Computed values

[PBEsol] fcc Au, +1.5% biaxial strain parallel to (111) (remark: doubtful: two programs disagree under PBEsol): reflectance at 589 nm = 65.25 %, refractive index at 589 nm = 1.046, extinction coefficient at 589 nm = 2.802, refractive index at 193 nm = 1.585 [measured: unstrained Au (Fm-3m): refractive index 0.19 (at 800 nm)]
[r2SCAN] PdRuSi2 (P4mm): reflectance at 589 nm = 49.86 %, refractive index at 589 nm = 3.796, extinction coefficient at 589 nm = 2.698, refractive index at 193 nm = 2.281, extinction coefficient at 193 nm = 2.355